Computed values

ordered PbZnS$_{0.5}$Se$_{1.5}$ (space group Pm, #6)
functional: PBEsol
remark: without LO-TO splitting
highest optical phonon frequency at Γ: 247 cm^-1

CdPb$_3$Te$_4$ (space group P4/mmm, #123)
functional: GFN1-xTB (tight binding)
remark: without LO-TO splitting
highest optical phonon frequency at Γ: 152 cm^-1

Ag$_2$Te$_2$Se (space group C2/m, #12)
functional: r2SCAN
remark: without LO-TO splitting
highest optical phonon frequency at Γ: 188 cm^-1

VNbTa$_4$N$_6$ (space group P-6, #174)
functional: MACE-MPA-0 (machine-learned potential)
remark: without LO-TO splitting
highest optical phonon frequency at Γ: 522 cm^-1

SnZrCa$_2$N$_4$ (space group P2/m, #10)
functional: MACE-MPA-0 (machine-learned potential)
remark: without LO-TO splitting
highest optical phonon frequency at Γ: 565 cm^-1

GaBa$_2$O$_3$Br (space group P4/nmm, #129)
functional: PBEsol
remark: without LO-TO splitting
highest optical phonon frequency at Γ: 592 cm^-1

Al5P2As3 (space group I-4m2)
functional: MACE-MPA-0 (machine-learned potential)
remark: without LO-TO splitting
highest optical phonon frequency at Γ: 416 cm^-1

lanthanum yttrium oxide (space group P-3m1, #164)
functional: r2SCAN
remark: without LO-TO splitting
highest optical phonon frequency at Γ: 550 cm^-1

CdPb$_4$STe$_4$ (space group R-3m, #166), +1.6% biaxial strain in the (0001) plane
functional: PET-OMAD-S (machine-learned potential)
remark: without LO-TO splitting
highest optical phonon frequency at Γ: 175 cm^-1

K2Na2MgZn3P4 (space group Fmm2), +3% uniaxial strain along [100], other dimensions held
functional: PBEsol
remark: without LO-TO splitting
highest optical phonon frequency at Γ: 336 cm^-1

BiPtTe (space group Pmn2$_1$, #31), +0.8% uniaxial strain along [001]
functional: r2SCAN
remark: without LO-TO splitting
highest optical phonon frequency at Γ: 156 cm^-1

Mg$_4$RbSb$_3$ (space group P4/mmm, #123), at 4 GPa
functional: HSE06
remark: without LO-TO splitting
highest optical phonon frequency at Γ: 300 cm^-1

PdIn2 (space group R-3m)
functional: r2SCAN
remark: without LO-TO splitting
highest optical phonon frequency at Γ: 155 cm^-1

PdCd (space group Pm-3m)
functional: HSEsol
remark: without LO-TO splitting
highest optical phonon frequency at Γ: 171 cm^-1

SnGeSi$_4$ (space group I-4m2, #119)
functional: PET-OMat-S (machine-learned potential)
remark: without LO-TO splitting
highest optical phonon frequency at Γ: 451 cm^-1

IrWO5 (space group I4mm)
functional: PBEsol
remark: without LO-TO splitting
highest optical phonon frequency at Γ: 988 cm^-1

ordered CaAl$_{0.75}$Ga$_{0.25}$AsO (space group P1, #1)
functional: r2SCAN
remark: without LO-TO splitting
highest optical phonon frequency at Γ: 675 cm^-1

Ni$_2$Cl$_5$F$_3$ (space group Cm, #8), on the lattice of Pd2Cl5F3
functional: r2SCAN
remark: without LO-TO splitting
highest optical phonon frequency at Γ: 663 cm^-1

Sn$_2$Ru (space group I4/mcm, #140), +1% biaxial strain in the (110) plane
functional: HSE06
remark: without LO-TO splitting
highest optical phonon frequency at Γ: 230 cm^-1

Au$_3$Ni (space group P4/mmm, #123), -1.5% biaxial strain in the (001) plane
functional: PBEsol
remark: without LO-TO splitting
highest optical phonon frequency at Γ: 221 cm^-1

CmCo$_2$ (space group Fd-3m, #227)
functional: PBEsol
remark: not the ground state; without LO-TO splitting
highest optical phonon frequency at Γ: 274 cm^-1

CuScSrTe$_3$ (space group P2$_1$/m, #11)
functional: PBEsol
remark: without LO-TO splitting
highest optical phonon frequency at Γ: 236 cm^-1

Ca$_2$CN$_2$F$_2$ (space group P-3m1, #164)
functional: PET-MAD-S 1.6 (machine-learned potential)
remark: without LO-TO splitting
highest optical phonon frequency at Γ: 2064 cm^-1

InZnGe (space group P4/nmm, #129)
functional: r2SCAN
remark: without LO-TO splitting
highest optical phonon frequency at Γ: 162 cm^-1

InAl3Se4 (space group P63mc), at 1.5 GPa
functional: rVV10
remark: without LO-TO splitting
highest optical phonon frequency at Γ: 445 cm^-1

Hf4N (space group Pm-3m), -1.5% uniaxial strain along [001]
functional: HSE03
remark: without LO-TO splitting
highest optical phonon frequency at Γ: 512 cm^-1

Ti2Ru2CN (space group Imm2)
functional: PET-OMAD-S (machine-learned potential)
remark: without LO-TO splitting
highest optical phonon frequency at Γ: 664 cm^-1

Ir5RhSi4 (space group C2/m), +3.6% biaxial strain in the (001) plane, other dimensions held
functional: r2SCAN
remark: without LO-TO splitting
highest optical phonon frequency at Γ: 423 cm^-1

Cd$_4$ScZr$_3$ (space group I4mm, #107)
functional: r2SCAN
remark: without LO-TO splitting
highest optical phonon frequency at Γ: 227 cm^-1

Au$_3$Na$_2$KSbP (space group R3m, #160)
functional: SOGGA
remark: without LO-TO splitting
highest optical phonon frequency at Γ: 334 cm^-1

CoVGe (space group P6$_3$/mmc, #194), -1.6% biaxial strain in the (0001) plane
functional: r2SCAN
remark: without LO-TO splitting
highest optical phonon frequency at Γ: 323 cm^-1

Al$_4$NP$_2$Bi (space group P-4m2, #115)
functional: r2SCAN
remark: without LO-TO splitting
highest optical phonon frequency at Γ: 491 cm^-1